Calculated properties

Compound	Case	Theory	Remark	Result
In:ZrO2 in the antipolar Pbca phase, 12.5 cation% In, with compensating V_O on 3.12% of O sites	0 GPa, Zr28In4O62 quasirandom supercell, single configuration	r²SCAN+rVV10	-	effective coordination of In atoms 6.1; average bond length of In 2.173 Å; effective coordination of Zr atoms 6.6; average bond length of Zr 2.142 Å; effective coordination of O atoms 3.4; average bond length of O 2.144 Å
surface reaction SiH2Cl_ads → SiHCl_ads + H_ads on single-crystal Rh(211)	-	harmonic transition-state theory on optB88-vdW//rev-vdW-DF2	the same calculation in rev-vdW-DF2 missed its lab check on barriers; a bond is so stretched that an adsorbate may be little more than its pieces	log10(k1/s⁻¹), forward step, T = 200 °C 13.0; log10(k1/s⁻¹), forward step, T = 300 °C 13.0; log10(k1/s⁻¹), forward step, T = 400 °C 13.0
4H-carborundum	C antisite on the Si site paired with F on the C site (C_Si–F_C), 4H polytype, charge +3, Cs symmetry, local vibrational mode: the highest of 2	r2SCAN meta-GGA	-	mode kinetic energy fraction on the defect C 0.54; fraction of the mode's kinetic energy on one C atom 1.52 Å from the defect C (larger fraction of 2 such atoms) 0.15; kinetic energy distribution (KED) fraction of the mode for C at 1.52 Å from the defect C (lower-share atom of 2) 0.13; E_kin(atom)/E_kin(mode) for one C at 1.53 Å from the defect C 0.06; inclination to the c axis of the motion of the carbon atom in the defect 87 degrees
a-In–Ga–Zn–O with cation ratio In:Ga:Zn = 2:1:2	interstitial H (charge 0; as H on metal; nearest metals Zn at 1.7 Å, Zn at 2.8 Å, Ga at 2.9 Å, In at 3.2 Å and In at 3.3 Å)	HSE06 on r²SCAN geometries	not checked against measurements; a learned potential made the glass; the structure isn't a minimum in HSE06; this form is never the stable one in HSE06	overall ESR hyperfine broadening from In, Ga and H nuclei (standard deviation σ) 19.5 mT; square root of the second central moment of the full EPR spectrum due to In, Ga and H hyperfine interactions without the nucleus contributing most 4.7 mT; normalized participation ratio of the spin density (~160-atom cell) 0.029